zinc at a Σ7 (321)[-111] symmetrical tilt grain boundary in face-centered cubic copper, number of solute atoms per unit GB area = 1.05 nm⁻² by RPBE (remark: the same calculation in r2SCAN missed its lab check) => minimum segregation energy over all sites, relative to the most stable bulk Cu site (negative if bound) -0.13 eV